Simulation summary

Task: estimate the r2SCAN+rVV10 result for Mg2SnSiN4 [Pc].
Answer: formation energy -0.98 eV/atom

Task: estimate the r²SCAN result for Ti2MnCo3 [R-3m].
Answer: formation energy -0.25 eV/atom

Task: estimate the HSE06 result for Zr3Sn7O20 [P2/m].
Answer: formation energy -2.24 eV/atom

Q: What does r²SCAN give for Mg2NiRhAs2 [P-4m2]?
A: The formation energy is -0.46 eV/atom.

Task: estimate the r2SCAN+rVV10 result for CrGeTe2 [P4/mmm].
Answer: formation energy -0.17 eV/atom

Q: What does r²SCAN give for FeAu6HgBi4Sb12 [R-3]?
A: The formation energy is 0.02 eV/atom.

Task: estimate the r2SCAN+rVV10 result for Ac6PtI10 [P-1].
Answer: formation energy -1.59 eV/atom

Task: estimate the r2SCAN+U+rVV10 result for NaFeO2 [Pmmn].
Answer: formation energy -1.76 eV/atom
When Na2Fe2O4 (phase not stated) is measured, the formation enthalpy is -1330.5 kJ/mol (298 K).

Task: estimate the PBE0 result for Ca(BF4)2 [I-4m2].
Answer: formation energy -3.36 eV/atom

Q: What does HSE06 give for Na23AuSi12O36 [P1]?
A: The formation energy is -2.37 eV/atom.

Task: estimate the r²SCAN result for LuMnP [Pnma].
Answer: formation energy -1.04 eV/atom

Task: estimate the r²SCAN result for YZn(PO4)(SO4) [I-4m2].
Answer: formation energy -2.35 eV/atom

Task: estimate the r2SCAN+rVV10 result for Cd3Zn [P63/mmc].
Answer: formation energy 0.06 eV/atom

Q: What does r2SCAN+rVV10 give for Ca4As2O [Pnma]?
A: The formation energy is -1.83 eV/atom.

Task: estimate the r²SCAN result for La4AsN3 [Pmmn].
Answer: formation energy -1.52 eV/atom

Task: estimate the r²SCAN result for RhZnAl2 [P63mc].
Answer: formation energy -0.64 eV/atom

Q: What does r²SCAN give for W2Re2AlSi7 [Imm2]?
A: The formation energy is -0.33 eV/atom.

Q: What does r2SCAN+rVV10 give for HgZn4BeTe6 [Cm]?
A: The formation energy is -0.44 eV/atom.

Q: What does r²SCAN give for LaRhSi3 [I4mm]?
A: The formation energy is -0.86 eV/atom.

Q: What does r²SCAN give for Sr4CaO5 [R-3m]?
A: The formation energy is -3.02 eV/atom.

Q: What does PBE0 give for Al16P8I13Br11 [P1]?
A: The formation energy is -0.86 eV/atom.

Q: What does r2SCAN+rVV10 give for Ga4SbAs3 [P3m1]?
A: The formation energy is -0.34 eV/atom.

Q: What does r²SCAN give for NaMn4B4 [P42/n]?
A: The formation energy is -0.12 eV/atom.

Q: What does r²SCAN give for Ag7AuSi2O8 [P1]?
A: The formation energy is -1.09 eV/atom.

Q: What does r²SCAN give for RhAu2Al2 [I4/mmm]?
A: The formation energy is -0.63 eV/atom.

Task: estimate the r²SCAN result for Rh15Pt9Sn4 [R-3m].
Answer: formation energy -0.17 eV/atom

Task: estimate the r2SCANh result for SiC [P21].
Answer: formation energy -0.28 eV/atom
In experiments on SiC (phase not stated), the formation enthalpy is -65.3 kJ/mol (298 K).

Task: estimate the BEEF-vdW result for GdScWO6 [P321].
Answer: formation energy -3.01 eV/atom

Q: What does r²SCAN give for CaLa8Ru27Si17C [Amm2]?
A: The formation energy is -0.63 eV/atom.

Task: estimate the r²SCAN result for Ti35N36 [P-31m].
Answer: formation energy -1.92 eV/atom

Q: What does r²SCAN give for Al5GeSe4 [P-3m1]?
A: The formation energy is -0.60 eV/atom.

Q: What does r2SCAN+rVV10 give for LaBiSe [P4/nmm]?
A: The formation energy is -1.68 eV/atom.